Task: estimate the DFT (PBEsol) result for Ba2Re2O9 (space group P212121).
Answer: volumetric mass density 7.04 g cm⁻³ and decomposition energy (negative if stable) -22 meV atom⁻¹

Q: What does DFT (r2SCAN) give for a hexagonal Nb2W2AlC3(10-11) slab (space group P6_3/mmc, No. 194)?
A: The surface energy σ is 2.06 J/m2.

Task: estimate the DFT (r2SCAN) result for zinc blende germanium carbide (temperature: 300).
Answer: max. principal κ_L (300 K, BTE, r2SCAN) 287.06 W m-1 K-1, isotopically pure average lattice thermal conductivity at 300 K (r2SCAN, BTE) 1171.45 W m-1 K-1, Γ_4ph/Γ_total of heat-carrying phonons at 300 K (r2SCAN, BTE) 2.0 %, phonon MFP at 50% of cumulative κ_L at 300 K from the Boltzmann transport equation with r2SCAN 436.8 nm, a-axis lattice thermal conductivity at 300 K (r2SCAN, phonon BTE) 287.06 W m-1 K-1 and b-axis lattice thermal conductivity at 300 K from the Boltzmann transport equation with r2SCAN 287.06 W m-1 K-1

Q: What does r²SCAN+U give for 3R-silver ferrite?
A: The ΔE_f is -1.17 eV per atom.

Task: estimate the DFT (r2SCAN) result for a tetragonal ThSnNSeI(001) slab (space group P4/nmm, No. 129).
Answer: surface energy σ 0.03 J/m2

Q: What does DFT (r2SCAN) give for hexagonal WB3As5 (space group P6_3mc, No. 186)?
A: The bulk modulus B_0 is 134 GPa.

Q: What does MS2 give for orthorhombic Sn2OIF (space group Cccm, No. 66)?
A: The ΔE_f is -1.34 eV per atom.

Q: What does DFT (r2SCAN) give for orthorhombic KBaBiUO7 (space group Ama2, No. 40)?
A: The max. principal κ_L (300 K, BTE, r2SCAN) is 3.04 W m-1 K-1.